- bare tetragonal W2N(001), of the β-Mo2N type, ordered monolayer of the phosphonic acid C6H7O3P (R-PO(OH)2 → RPO3H* + ½ H2, R = phenyl), molecular coverage 3.64 nm⁻², 2 per periodic cell: r2SCAN+rVV10 on rev-vdW-DF2 geometries (remark: not checked against measurements; the uncoated surface has a lower, rebuilt form) reaction energy per molecule (from the uncoated surface and the gas, negative if favourable) -4.17 eV
- Cl adatom on Co/Si-terminated CoSi(100) pre-dosed with CH2CHCH2 at 3.4 nm⁻², A = 1.17 nm²: RPBE//rev-vdW-DF2 (remark: the same calculation in rev-vdW-DF2 missed its lab check on clean surfaces) adsorption energy (negative if bound) -2.79 eV, change in adsorption energy from the clean surface (positive if weaker) 0.22 eV
- single Ta adatom on one-layer MoTe2, not reacted with the substrate: rev-vdW-DF2 (remark: the same calculation in r2SCAN+rVV10 missed its lab check; rests on an intact structure that is metastable against reacting with the surface) binding energy against the free atom (positive if bound) 2.23 eV
- shorted metal-ferroelectric-metal structure of Pca2_1 ZrO2(001) with Zr-terminated ZrN(111) as top and bottom electrodes, single-domain slab with 8 cation planes, rock-salt-structured ZrN strained to match it, abrupt contacts, P = 0 for cubic fluorite: LDA on r2SCAN+rVV10 geometries (remark: not checked against measurements; the electrode is strained by up to 6.2%; a band edge is near the Fermi level in r2SCAN+rVV10, so carriers may spill into the film) out-of-plane electric field in the film (negative if it opposes the polarization) -2.7 MV/cm
- β-Si3N4(0001) with surface densities of 6.0 nm⁻² for NH2 and 6.0 nm⁻² for NH, band of the symmetric N-H stretch of weakly hydrogen-bonded NH2 bonded to Si (2 modes per cell) at the reacting site after the step N-H* + SiPh(OMe)3 → N-SiPh(OMe)2* + MeOH, simulation cell of 1.5 nm²: rev-vdW-DF2 (remark: such values missed their lab check in r2SCAN+rVV10; the product may have lower forms) harmonic wavenumber (intensity-weighted mean) 3370 cm-1
- amorphous indium gallium magnesium oxide (In:Ga:Mg = 1:1:1 in atomic ratio) with interstitial hydrogen, structure 6, 154 atoms per cell: HSE06 (relaxed in HSE06) + transition-state theory with r2SCAN prefactors (remark: a learned potential made the glass; the activation energy is too high, to judge by measurements on In-Ga-Zn oxides) log10 of the defect's diffusivity in cm²/s (charge +1, at 100 °C) -17.7, log10 of the defect's diffusivity in cm²/s (charge +1, at 200 °C) -14.2, log10 of the defect's diffusivity in cm²/s (charge +1, at 300 °C) -11.9, log10 of the defect's diffusivity in cm²/s (charge +1, at 400 °C) -10.4
- HfO2 on Si(110) with an interfacial SiO2 layer, Hf atom (bonded to 5 O at 2.00 to 2.18 Å and 1 H at 2.04 Å; bonded to the added H; 4.0 Å into the amorphous HfO2 from the SiO2/HfO2 interface nearest the channel's lower face) at interstitial H (charge -1; 3.7 Å into the amorphous HfO2 from the SiO2/HfO2 interface nearest the channel's lower face) in a stack: HSE06 ΔSCF (remark: atoms' shifts narrowly missed their lab check; one small model of the interface; includes a wider rearrangement of the stack; without the defect, a final state kept from drawing electrons into an empty level; a final state kept from drawing electrons into an empty level; the frozen core made Hf's shifts 21% too large in test molecules) core-level Hf 4f binding-energy shift (relative to the same atom without the defect) 0.10 eV
- tetragonal strontium titanate, nearest-neighbor H(i)–V(Ti) pair, charge -3, C1 but nearly Cs symmetry, local vibrational mode: the only one, mainly a stretch of O-H: RPBE at r2SCAN's lattice (remark: the perfect host has unstable modes in r2SCAN) harmonic wavenumber 3537 cm-1
- monolayer SnSSe on monolayer ZrS2, S-Sn-Se from the bottom, in AbC AbC stacking, bottom-up stacking notation, uppercase anions, strained into a commensurate 1×1 cell: rev-vdW-DF2 (remark: not checked against measurements) electrostatic potential step (vacuum above minus below) 259.2 mV, interlayer shear mode of rigid layers 19.7 cm-1, interlayer breathing mode of rigid layers 35.6 cm-1
- W(110), with half a layer of O in threefold hollows (2×1), after adsorbing 14.2 Cl per nm², removal of one surface atom as WOCl4(g), 1.13 nm² cell: rev-vdW-DF2//r2SCAN+rVV10 (remark: not checked against measurements; a rebuilt layer, which a real surface needn't reach; an upper bound) removal energy (at the easiest site found, with any ligands taken from the surface) 1.76 eV
- monoclinic ZrO2 (space group P21/c), Ge on Zr's site next to Mg on Zr's site, charge -1, spin 1/2, about C1 symmetry, nucleus: O with 1 Ge at 1.85 Å and 1 Zr at 2.16 Å, with the most spin: hybrid DFT (HSE06) (remark: this charge is never the stable one) isotropic ¹⁷O hyperfine coupling a -54.5 MHz, axial ¹⁷O hyperfine coupling b (A∥ = a + 2b) -94.8 MHz, quadrupole coupling eQVzz/h of ¹⁷O 9.26 MHz, field-gradient asymmetry η 0.75, net spin on the atom (in its Voronoi cell) 0.594 electrons, net s spin on the atom (in its PAW sphere) 0.011 electrons
- amorphous In-Ga-O with In:Ga = 2:1, Ga atom (bonded to 4 O; 3.19 Å from the defect) at interstitial H (charge -1; as H on metal; nearest metals In at 1.8 Å, In at 2.0 Å, In at 2.1 Å, Ga at 3.2 Å and In at 3.5 Å): DFT (r2SCAN) (remark: not checked against measurements; a learned potential made the glass; usually not the lowest form at this charge; without the cell's charged background, about 0.2 eV higher per unit of positive charge; with the core hole its sign may differ) initial-state Ga 1s binding-energy shift (relative to its element's mean in the defect-free film) -0.31 eV, initial-state Ga 1s binding-energy shift (relative to the same atom without the defect) 0.04 eV
- beta-gallium oxide, nearest-neighbor O(i)–Hf(Ga) pair, charge 0, spin 1/2, on the Ga site with 6 O at a mean 2.00 Å, about C1 symmetry, nucleus: O with 2 Ga at 1.86 to 1.92 Å, 1 Hf at 2.05 Å and 1 O at 2.05 Å, 2.05 Å from the atom with the most spin: hybrid DFT (HSE06) (remark: this charge is never the stable one) principal ¹⁷O hyperfine value (smallest in size) -5.59 MHz, principal ¹⁷O hyperfine value (middle in size) -6.07 MHz, principal ¹⁷O hyperfine value (largest in size) -145 MHz, core-polarization part of the isotropic ¹⁷O hyperfine coupling 39.6 MHz
- gas-phase dissociative electron attachment e⁻ + Co(NH2)(iPr-amd) → Co(NH2)⁻ + iPr-amd, iPr-amd: N,N'-diisopropylacetamidinato: ωB97M-V//ωB97X-D3(BJ) (remark: not checked against measurements) thermochemical threshold energy at 0 K 3.08 eV
- H_fcc/Ru(0001) at θ_H = 1, C atom (in a molecule with no bond to the surface; bonded to 3 H and N; one of 2 alike) of intact adsorbed SiMe3(NMe2), surface coverage 0.99 nm⁻²: r2SCAN+rVV10 shortest bond length C-H 1.09 Å, longest bond length C-H 1.10 Å, bond length C-N 1.45 Å, height above the adsorbate-free surface's top heavy atom 3.7 Å
- (101) surface of α-cristobalite SiO2 with 4.9 Q³ silanols per nm², reaction O-SiH(NMe2)(OH)* + H2O → O-SiH(OH)2* + HNMe2 (co-reactant's ligand exchange; following O-H* + SiH(NMe2)3 → O-SiH(NMe2)2* + HNMe2 and then O-SiH(NMe2)2* + H2O → O-SiH(NMe2)(OH)* + HNMe2; the grafted Si is bonded to one O of the surface), simulation cell of area 1.63 nm²: RPBE//r2SCAN+rVV10 (remark: not checked against measurements; the by-product is still bonded) reaction energy (from the separated reactants to the adsorbed products, before desorption) 0.10 eV, desorption energy of the gaseous product -0.40 eV
- diamond-cubic Ge (space group Fd-3m), Te on Ge's site, neutral, 1e20 defects/cm³: PBEsol (partly with r2SCAN force constants) + T-matrix and Boltzmann transport (remark: the same calculation in r2SCAN missed its lab check; from a small supercell, whose images affect the defect strongly; the host's gap nearly or wholly closes in this functional; the force constants are rough) mean phonon-defect scattering rate from the mass change alone (0.5 THz) 0.0084 ns⁻¹, mean phonon-defect scattering rate from the mass change alone (1 THz) 0.18 ns⁻¹, mean phonon-defect scattering rate from the mass change alone (1.5 THz) 2.6 ns⁻¹, mean phonon-defect scattering rate from the mass change alone (2 THz) 16 ns⁻¹, mean phonon-defect scattering rate from the mass change alone (3 THz) 9.3 ns⁻¹, mean phonon-defect scattering rate from the mass change alone (4 THz) 4.0 ns⁻¹
- reaction Al(CH3)2Cl* → Al(CH3)Cl* + CH3* on Al/Rh-terminated RhAl(110) precovered with 11.9 F per nm², A = 1.01 nm²: harmonic transition-state theory on RPBE//rev-vdW-DF2 (remark: the surface itself rearranges; the layer rearranges into a higher form than its reference, and a lower one may exist; an adsorbed state may be short-lived; it may split as it lands; the layer has a lower arrangement that the search missed; the saddle has no imaginary mode on a rigid slab; may include a further rebuilding of the surface; may be too fast, as any rise to the separated fragments isn't counted) log10 of the forward rate constant in s⁻¹ (200 °C) 12.3, log10 of the forward rate constant in s⁻¹ (300 °C) 12.3, log10 of the forward rate constant in s⁻¹ (400 °C) 12.3
- dimerized (100) surface of Si0.5Ge0.5 with (2×1) periodicity and one chlorine atom adsorbed on each dimer atom, C atom (in C8H24HfN4; bonded to 3 H and N; C-N 1.44 Å; one of 6 alike) of reacted Hf(NMe2)4 (turned into C8H24ClHfN4 (with Cl from the slab, on Si)), surface coverage 0.82 nm⁻²: r2SCAN ΔSCF on r2SCAN+rVV10 geometries (remark: its lab check passed, but had no case like this; one random arrangement of the alloy; other products may be lower) core-level C 1s binding energy (from the vacuum level of the adsorbate-free surface, calibrated to one measured line) 290.71 eV
- monoclinic hafnium oxide (space group P2_1/c, No. 14), nearest-neighbor Ta(Hf)–Si(Hf) pair, charge 0, spin 1/2, about C1 symmetry, nucleus: Hf with 7 O at 2.04 to 2.24 Å, 3.46 Å from the atom with the most spin: hybrid DFT (HSE06) (remark: hardly checked against measurements for such a metal; the isotropic part lacks core polarization) principal ¹⁷⁷Hf hyperfine value (smallest in size) 13.3 MHz, principal ¹⁷⁷Hf hyperfine value (middle in size) 13.7 MHz, principal ¹⁷⁷Hf hyperfine value (largest in size) 16.6 MHz
- Ti at the coincidence interface of Ir(111) with N-terminated TiN(111), one solute atom per 1.02 nm², matched at 16:13 surface cells, rotated by 13.9°, TiN strained by 0.8% and 0.8%: RPBE (remark: not checked against measurements; an idealized interface, with no sites tried inside the TiN) segregation energy from a substitutional site in bulk Ir (negative if bound) (most stable site) -1.20 eV
- (110) CoF2, reaction Co* + F* + SiCl4(g) → CoCl* + SiFCl3(g) at a top Co atom (originally bonded to 5 F), cell area 1.25 nm²: RPBE//r2SCAN+rVV10 (remark: not checked against measurements; its electronic state is in doubt) reaction energy of the ligand's uptake -0.73 eV
- Ni(CH2CHCH2)2 on Ni/Si-terminated NiSi(111) in the presence of preadsorbed chlorine (5.2 × 10¹⁴ atoms/cm²), A = 1.16 nm²: RPBE//rev-vdW-DF2 (remark: the same calculation in rev-vdW-DF2 missed its lab check on clean surfaces; the layer rearranges into a higher form than its reference, and a lower one may exist; the search may have missed a lower arrangement of the layer; it binds differently on the clean surface) change in adsorption energy from the clean surface (positive if weaker) 2.40 eV
- Ru at the Mo(110)/β-Si3N4(0001) coincidence interface, interfacial solute density of one atom per 1.05 nm², 15:2 surface cells in coincidence at 19.5°, Si3N4 side strained by 3.6% and 1.5%: DFT (r2SCAN) (remark: this method missed its lab check; an idealized interface, with no sites tried inside the Si3N4; the fracture surfaces are metastable; the parted face has a broken bond, near which the guest sits; includes a transfer of charge that parted faces wouldn't have) Rice-Wang change in the work of separation per solute atom (negative if embrittling) (solute on the Si3N4 fracture surface) 0.94 eV, change in the work of separation per area (solute on the Si3N4 fracture surface) 0.14 J/m²
- sapphire (alumina), nearest-neighbor N(O)–Ga(Al) pair, charge 0, spin 1/2, about C1 symmetry, nucleus: O with 4 Al at 1.86 to 1.97 Å, 2.83 Å from the atom with the most spin: hybrid DFT (HSE06) net p spin on the atom (in its PAW sphere) 0.011 electrons
- TaSi2 (space group P6222), P trapped at a vacancy of Ta, P next to 7 Si and 2 Ta, including the vacancy's formation, P taken from PH3 with release of H2, removed Ta referred to the pure element: r2SCAN+rVV10 on rescaled r2SCAN geometries (remark: not checked against measurements) solution energy (without zero-point energy) 4.49 eV, solution energy (with zero-point energy from r2SCAN) 4.29 eV
- elementary step *SiI2 → *SiI + *I on tetragonal-phase MoSi2(110) with mixed Mo/Si termination: harmonic transition-state theory on r2SCAN+rVV10//rev-vdW-DF2 (remark: the same calculation in rev-vdW-DF2 missed its lab check on barriers; the saddle has no imaginary mode on a rigid slab) log10 of the forward rate constant in s⁻¹ (200 °C) 12.4, log10 of the forward rate constant in s⁻¹ (300 °C) 12.3, log10 of the forward rate constant in s⁻¹ (400 °C) 12.3, log10 of the backward rate constant in s⁻¹ (300 °C, per site at unit coverages) 9.0, log10 of the reaction probability per collision from the gas (300 °C) 0.0
- gaseous VOBr, name: bromooxovanadium: binary-encounter-Bethe (BEB) theory on Hartree-Fock orbitals with an ωB97M-V threshold (remark: not checked against measurements) total electron-impact ionization cross section at 10 eV 0.0340 Å²
- TiN(001)–monoclinic HfO2(010)–TiN(001) sandwich structure, N atom (bonded to 6 Ti at 2.08 to 2.20 Å; 3.0 Å from the defect's centre; 2.1 Å into the electrode from the electrode's outer plane) at an N vacancy (4.2 Å into the electrode from the electrode's outer plane) in a stack: PBEsol ΔSCF on r2SCAN geometries (remark: atoms' shifts narrowly missed their lab check; one small model of the interface; the stack has a lower, rebuilt form) core-level N 1s binding-energy shift (relative to the same atom without the defect) 0.12 eV, initial-state part of the N 1s shift (relative to the same atom without the defect) 0.08 eV, final-state (screening) part of the N 1s shift (relative to the same atom without the defect) 0.04 eV
- ScAl (space group Pm-3m), Ir migration by the vacancy mechanism, on Al's site, paired with a vacancy of Al: DFT (r2SCAN) (remark: this method missed its lab check; the whole cell distorts, so it may depend on the cell's size; an upper bound) activation energy of diffusion at a fixed vacancy concentration 2.57 eV
- amorphous Ga-Zn oxide (Ga:Zn = 1:2), Zn atom (bonded to 3 O; to 4 O without the defect; 1.95 Å from the defect) at an O vacancy (charge 0; the missing O was bonded to 1 Ga and 3 Zn; nearest metals Zn at 1.4 Å, Ga at 1.7 Å, Zn at 1.9 Å, Zn at 2.4 Å and Zn at 3.4 Å): HSE06 on r2SCAN geometries (remark: such values missed their lab check; a learned potential made the glass) quadrupole coupling C_Q of ⁶⁷Zn 21.4 MHz
- GaAs (gallium arsenide), Au(Ga), net magnetization 2 μB (q = 0), 1 μB (q = -1): DFT (r2SCAN) (remark: the spin is unsure; such energies were too low in their lab check) vertical emission energy if radiative (electron capture at charge 0) 0.55 eV, vertical photoionization energy (electron release from charge -1) 0.72 eV, vertical emission energy if radiative (hole capture at charge -1) 0.23 eV, vertical photoionization energy (hole release from charge 0) 0.41 eV